| Formula | Space group | System | Functional | Result | experiment |
|---|---|---|---|---|---|
| ordered Ta0.5Nb0.5B2 | P6/mmm, hexagonal | - | anisotropic Eliashberg theory in PBEsol | superconducting temperature by anisotropic Eliashberg theory 9.8 K | - |
| LuCsF4 | Cmcm, orthorhombic | - | DFT (r2SCAN) | electronic permittivity 2.10 | - |
| NpLa3O8 | C2/c, monoclinic | - | DFT (r2SCAN) | density 7.28 g/cm³; energy above competing phases 20 meV/atom; cohesive energy 6.66 eV/atom | - |
| PdHgS2 | P21/c, monoclinic | - | r²SCAN+rVV10 | formation energy -0.3 eV/atom | - |
| SnZr3O8 | P2, monoclinic | - | DFT (r2SCAN) | formation energy -3.2 eV/atom | - |
| TiK4SiS6 | Cm, monoclinic | - | DFT (r2SCAN) | net magnetic moment 0.0 μB/atom | - |
| TiNb | Pm-3m | - | DFT (r2SCAN) | largest atomic moment 0.92 μB; magnetisation 0.00 T; size of the spin polarisation at Fermi level 0.0 %; lead of parallel spins over the best other order -38.4 meV per magnetic atom | - |
| InAgGeSe4 | Pnma, orthorhombic | - | DFT (r2SCAN) | volume 26 Å³/atom | - |
| Cs2SrN12 | Cmcm, orthorhombic | - | DFT (r2SCAN) | calculated Kane energy of the transition across the least direct gap 0.00 eV | - |
| chalcopyrite ZnSiAs2 | I-42d | - | r²SCAN+rVV10 | hole mass in the heaviest direction 0.39 mₑ; holes' distance to the next band at their edge 0.13 eV; electrons' least distance to the next band, among the states near their edge 0.16 eV; holes' least distance to the next band, among the states near their edge 0.06 eV | - |
| SrSiH | Cmcm, orthorhombic | - | r²SCAN+rVV10 | density 3.27 g/cm³; energy above competing phases 66 meV/atom; cohesive energy 3.53 eV/atom; states at Fermi level 0.23 per eV per atom | - |
| Tl2Li3 | I4/mmm, tetragonal | - | DFT (r2SCAN) | density 7.28 g/cm³; energy above competing phases 12 meV/atom; cohesive energy 2.04 eV/atom; states at Fermi level 0.27 per eV per atom | - |
| 2H-molybdenum ditelluride | - | start: r²SCAN | GW (G0W0 from r²SCAN) | calculated band gap 1.1 eV | band gap 1.0 eV (2H, bulk, indirect) |
| LiPH2 | Imm2, orthorhombic | - | r²SCAN+rVV10 | density 1.14 g/cm³; energy above competing phases 113 meV/atom; cohesive energy 2.65 eV/atom | - |
| actinium fluoride (AcF3) | P63/mmc, hexagonal | - | hybrid DFT (HSE06) | calculated least direct gap 9.10 eV | - |
| NeP2 | P63/mmc | - | r²SCAN+D4 | holes' least distance to the next band, among the states near their edge 0.00 eV; hole mass in the lightest direction 1.59 mₑ; hole mass in the heaviest direction 4.34 mₑ; holes' distance to the next band at their edge 0.09 eV; mean electron mass within the layers 0.24 mₑ | - |